Calculated properties

Crystal	Space group	Functional	Remark	Result
Ba3VO3(BO3)	P21, #4	r2SCAN meta-GGA	-	largest atom-resolved magnetic moment 1.15 μ_B; magnetic polarization J 0.00 T; FM stabilisation energy against the most favourable competing order -146 meV per magnetic atom
Ca2Ni9ZnH	Cmm2, #35	r2SCAN meta-GGA	-	largest atom-resolved magnetic moment 0.60 μ_B; magnetic polarization J 0.21 T; magnitude of the spin polarization at the Fermi level 49 %; FM stabilisation energy against the most favourable competing order 16 meV per magnetic atom
KV(SO4)2	R-3, #148	r2SCAN+U	the magnetic order is undecided	largest atom-resolved magnetic moment 1.58 μ_B; magnetic polarization J 0.15 T; FM stabilisation energy against the most favourable competing order 0.0 meV per magnetic atom
copper hydroxide fluoride (Cu(OH)F)	P21/c, #14	r2SCANh	-	largest atom-resolved magnetic moment 0.76 μ_B; magnetic polarization J 0.00 T; FM stabilisation energy against the most favourable competing order -11 meV per magnetic atom